DFT results

PtNi3Ge4 [Pm] by DFT (PBEsol) => density of states within about 0.4 eV of the Fermi level 0.325 states/eV per atom
TaRuPtPd [Pmmm], neutral Ru-on-Ta antisite (RuTa), simulation box of 32 atoms by BEEF-vdW => density of states within about 0.4 eV of the Fermi level 0.827 states/eV per atom
Se [P3$_1$21], substitutional Be atom (BeSe), doped with 5.56% beryllium by HSE12 => computed widest gap near the Fermi level 1.192 eV, computed gap between filled and empty levels 1.192 eV; vs measured: undoped Se (P3121): band gap = 1.85 eV (300 K)
Ba$_3$Ru$_2$NiO$_9$ [P-3m1], substitutional Re on the Ru site (ReRu), site fraction 1/4 by r2SCAN+rVV10 (remark: not the ground state) => computed gap between filled and empty levels 0.000 eV